First-principles data

1. Si(OEt)4 adsorbed on bare rutile TiO2(110), adsorbed as the whole molecule, 0.87 per square nanometre: HSE06-D3//r²SCAN+rVV10 (remark: not checked against measurements; depends on the slab's thickness; at best metastable, as a reacted form is lower in r2SCAN+rVV10) adsorption energy (negative if bound) -2.35 eV
2. CuAl2 (I4/mcm), Nb on Al's site: DFT (r2SCAN) relaxation volume (192-site supercell) 2.1 Å³, distance from the defect atom to the nearest Al atom 2.64 Å, displacement of the Nb defect atom from the center of its site 0.64 Å
3. gas-phase reaction [GaBr3]2 → 2 GaBr3: ωB97M-V//PBE0-D3(BJ) dissociation enthalpy at 298 K 81.8 kJ/mol, Gibbs energy of reaction at 298 K and 1 bar 30 kJ/mol, Gibbs energy of reaction at 500 K and 1 bar -8 kJ/mol, Gibbs energy of reaction at 700 K and 1 bar -47 kJ/mol
4. amorphous SiO2 with 4.1 OH per nm², bis(tert-butylimido)bis(dimethylamido)molybdenum adsorbed on a full inhibitor layer of trimethoxy(propyl)silane (bound by Si(nPr)(OMe)3 + H* → SiC5H13O2* + CH4O; 2.8 per nm²), less one molecule per cell,, 1.45 nm² cell: transition-state theory on rev-vdW-DF2//r²SCAN+rVV10 (remark: not checked against measurements; one patch of a glass that a learned potential made; the slab has a lower form; with estimated vibrations) Arrhenius activation energy of molecular desorption (250 °C) 0.74 eV, log10 of the rate constant of molecular desorption in s⁻¹ (150 °C) 10.9, log10 of the rate constant of molecular desorption in s⁻¹ (250 °C) 12.6
5. simulation model 2 of a non-crystalline SiO2 layer over non-crystalline InGaZnO4, Si atom (bonded to 3 O at 1.63 to 1.64 Å and 1 N at 1.70 Å; bonded to the added N; 5.7 Å into the amorphous SiO2 from the interface) at an O vacancy with added NH (charge 0; 6.3 Å into the amorphous SiO2 from the interface) in a stack: HSE06 ΔSCF (remark: atoms' shifts narrowly missed their lab check; one small model of the interface; the frozen core made Si's shifts 12% too large in test molecules) core-level Si 2p binding-energy shift (relative to the same atom without the defect) -0.40 eV
6. gaseous Zn(SH), name: (sulfanyl)zinc: ωB97M-V//ωB97X-D3(BJ) Zn 4s share of the orbital emptied by vertical ionization 56 %, S 3p share of the orbital emptied by vertical ionization 31 %, share of the orbital emptied by vertical ionization that lies outside the free atoms' occupied shells 10 %, root-mean-square radius of the orbital emptied by vertical ionization 2.0 Å
7. hexagonal La2O3 (P-3m1), hydrogen interstitial defect complexed with a hydrogen interstitial defect, lowest formation energy configuration for each q: DD-r²SCAN (remark: not checked against measurements) relaxation volume (charge 0) 2.5 Å³, slope of the formation energy with tensile biaxial strain in the (001) plane (charge 0) -50 meV/%, slope of the formation energy with tensile strain under uniaxial stress along [100] (charge 0, minimum over orientations) -20 meV/%, slope of the formation energy with tensile strain under uniaxial stress along [100] (charge 0, maximum over orientations) -4 meV/%
8. AlCl3 on clean amorphous InGaZnO4, adsorbed as the whole molecule, 0.86 per square nanometre: ωB97M-V//r²SCAN+rVV10 (remark: not checked against measurements; one small patch, and a learned potential made the glass) adsorption energy (against half a free Al2Cl6 molecule) -3.29 eV
9. hydrogenated amorphous silicon carbonitride (SiCN:H) with 21% H (modelled as Si46N32C26H28), reaction Si-C + NH3 → Si-NH2 + H-C of one molecule with one Si-C bond, at one 1.91 Å bond picked for a low product, with the attacked Si bonded to 2 N and 2 C, and the leaving C to 1 H and 3 Si at angles of 84°, 114° and 122° to the bond, at the transition state: r²SCAN+rVV10 (remark: the glass is a bond-switching model) imaginary wavenumber with the rest of the glass held still 202 cm-1, distance from the attacked Si to the leaving C 2.59 Å, distance from the attacked Si to the molecule's N 1.92 Å, distance from the molecule's N to the transferred H 1.02 Å, distance from the leaving C to the transferred H 1.99 Å
10. amorphous In-Ga-Zn-O (In:Ga:Zn = 5:1:3), In atom (bonded to 6 O; 3.04 Å from the defect) at an O vacancy holding two H (charge +2; as one H on metal and a hydroxyl; the missing O was bonded to 3 In and 1 Zn; nearest metals In at 2.1 Å, In at 2.1 Å, In at 2.6 Å, Zn at 2.7 Å and In at 3.6 Å): DFT (r2SCAN) (remark: not checked against measurements; a learned potential made the glass; includes a lasting rearrangement of the glass; without the cell's charged background, about 0.2 eV higher per unit of positive charge; with the core hole its sign may differ) initial-state In 1s binding-energy shift (relative to its element's mean in the defect-free film) 0.05 eV, initial-state In 1s binding-energy shift (relative to the same atom without the defect) 0.00 eV
11. amorphous In-Ga-Zn-O (In:Ga:Zn = 1:1:2), Zn atom (bonded to 4 O; 2.46 Å from the defect) at an O vacancy holding one H (charge +1; as H on metal; the missing O was bonded to 2 In and 2 Zn; nearest metals In at 1.9 Å, Zn at 2.5 Å, In at 2.6 Å, Zn at 3.0 Å and Zn at 3.4 Å): LAK on r²SCAN geometries (remark: such values missed their lab check; a learned potential made the glass) quadrupole coupling C_Q of ⁶⁷Zn 28.0 MHz
12. Ru (P63/mmc), free-standing 1.76 nm thick (11-20) film, thickness of 13 atomic planes: PBEsol on rescaled r²SCAN geometries (remark: this method missed its lab check on elements' work functions) work function 4.51 eV